Q: What does harmonic transition-state theory on r²SCAN+rVV10//rev-vdW-DF2 give for the reaction cyclo[C(CH2CH3)CH2CH2CHCH]* → EtCpH* + H* on Ru(10-11) (EtCpH: 1-ethylcyclopentadiene) (remark: the same calculation in rev-vdW-DF2 missed its lab check on barriers)?
A: The lg(k_fwd/s⁻¹) at 200 °C is 12.6, the lg(k_fwd/s⁻¹) at 300 °C is 12.7, the lg(k_fwd/s⁻¹) at 400 °C is 12.8 and the log10 of the site-normalized backward rate constant in s⁻¹ at unit coverages, 300 °C is 5.3.

Q: What does harmonic transition-state theory on rev-vdW-DF2 give for the bond-breaking step MoO₂Cl₂* → MoOCl₂* + oxygen adatom on molybdenum (110) with a preadsorbed CH₃ density of 7.1 nm⁻² (lateral cell area: 1.12 nm²) (remark: this method missed its lab check on clean surfaces' barriers; the saddle has no imaginary mode on a rigid slab; may be too fast, as any rise to the separated fragments isn't counted)?
A: The lg(k_fwd/s⁻¹) at 200 °C is 10.6, the lg(k_fwd/s⁻¹) at 300 °C is 10.9, the lg(k_fwd/s⁻¹) at 400 °C is 11.2 and the base-10 logarithm of the reaction probability per incident gas molecule at 300 °C, if not blocked by the layer is 0.0.